Calculated properties

* ilmenite-type zinc metagermanate (space group No. 148), +1.5% shear deformation between [0001] and [1-100]: r²SCAN (remark: doubtful) hole mass (harmonic mean over directions) 2.192 m_e
* SnSi5C6 (space group P-4m2): GFN1-xTB (tight binding) hole mass (harmonic mean over directions) 0.804 m_e, shear modulus (Hill average) 122.6 GPa, Young's modulus (Hill average) 304.8 GPa, elastic constant C11 409.9 GPa, elastic constant C12 57.61 GPa
* AlAgMgSe3 (space group No. 8), uniaxially strained by -3% along [010], zero transverse strain: PBEsol hole mass (harmonic mean over directions) 0.834 m_e, energy relative to the unstrained cell 5.913 meV/atom, uniaxial stress, positive in tension -2.492 GPa
* silicon tetrahydride (SiH4) (space group No. 217): LDA hole mass (harmonic mean over directions) 0.866 m_e
* C2Cl3N (space group No. 36), P = 3 GPa: r2SCAN+D3(BJ) hole mass (harmonic mean over directions) 1.732 m_e
* C24H14N2O2Se2 (space group P21/c): rVV10 (remark: doubtful: two programs disagree under rVV10) hole mass (harmonic mean over directions) 2.982 m_e
* C7H11NO5 (space group No. 2), ε_[010] = -1%, uniaxial: r²SCAN (remark: doubtful) hole mass (harmonic mean over directions) 6.025 m_e
* C2H6Zn (space group No. 14), P = 0.5 GPa: r2SCAN+D3(BJ) (remark: doubtful) hole mass (harmonic mean over directions) 2.038 m_e
* caesium manganese bromide (CsMnBr3) (space group No. 194), under biaxial strain of +1% in the (0001) plane: PBEsol+U (remark: not the ground state; doubtful) hole mass (harmonic mean over directions) 0.967 m_e
* ZrTeSe4 (space group C2/m), +1.5% biaxial strain in the (100) plane: rev-vdW-DF2 (remark: doubtful) hole mass (harmonic mean over directions) 0.130 m_e
* Ni2CdBr6 (space group No. 162): r2SCAN+rVV10 hole mass (harmonic mean over directions) 0.920 m_e, shear modulus (Hill average) 12.44 GPa, Young's modulus (Hill average) 32.10 GPa, elastic constant C11 77.49 GPa, elastic constant C12 25.43 GPa, elastic constant C13 9.10 GPa
* TlKO (space group No. 12): r²SCAN hole mass (harmonic mean over directions) 1.566 m_e
* CdCa2O3 (space group No. 164): WC hole mass (harmonic mean over directions) 0.800 m_e
* calcium orthosilicate (Ca2SiO4) (space group No. 11): TM (remark: doubtful) hole mass (harmonic mean over directions) 2.699 m_e
* argon (Ar) (space group No. 225), P = 4.5 GPa: r2SCAN+D3(BJ) (remark: doubtful) hole mass (harmonic mean over directions) 1.535 m_e
* SrCaLa4O8 (space group Amm2): PBEsol (remark: doubtful) hole mass (harmonic mean over directions) 2.720 m_e